DFT results

## Ca₃NSb (Pm3̄m, no. 221)
PBEsol results
remark: without LO-TO splitting
highest zone-center phonon: 317 cm-1

## HgGeO3 (R32)
r2SCAN results
remark: doubtful
density of states within about 0.2 eV of the Fermi level: 0.016 states/eV per atom

## NiWO₄ (P2/c, no. 13), -2.4% uniaxial strain along [001]
PBEsol results
magnetic moment: 0.33 μB/atom

## CdSnO2Se (P4/mmm)
PET-OMat-S (machine-learned potential) results
lowest optical phonon at the zone centre (negative if imaginary): -182.3 cm⁻¹